ωB97X-D3(BJ) gives gaseous RhH(PF3)3 (name: hydridotris(trifluorophosphine)rhodium) a Hirshfeld charge q(Rh) of -0.06 e, a Hirshfeld charge q(H) of -0.08 e, a least positive Hirshfeld charge on one trifluorophosphine ligand of 0.02 e and a most positive Hirshfeld charge on one trifluorophosphine ligand of 0.06 e.

ωB97X-D3(BJ) gives gaseous Rh(EtCp)(CO)2 (name: dicarbonyl(ethylcyclopentadienyl)rhodium) a Hirshfeld charge q(Rh) of 0.21 e, a sum of Hirshfeld atomic charges over the ethylcyclopentadienyl ligand of -0.07 e and a Hirshfeld partial charge on each coordinated CO of -0.07 e.

ωB97X-D3(BJ) gives gaseous RhI⁺ (quartet, cation of: rhodium monoiodide) (remark: a ground state's spin is unsure) a Hirshfeld charge q(Rh) of 0.69 e, a Hirshfeld charge q(I) of 0.30 e, a Hirshfeld atomic spin population of rhodium of 2.14 and a Hirshfeld atomic spin population of iodine of 0.86.

ωB97X-D3(BJ) gives gaseous Rh(allyl)2⁻ (singlet, anion of: bis(allyl)rhodium) a Hirshfeld charge q(Rh) of 0.13 e and a Hirshfeld charge on each allyl ligand of -0.56 e.